Computed values

RPA@r2SCAN run on Na2TiTeO6 [R-3] finished: ΔE_f = -2.1 eV per atom
DFT-LDA run on Ir3 Ti1 [No. 194] (remark: doubtful: it includes the strain energy of another functional's geometry) finished: ΔE_f = -0.7 eV per atom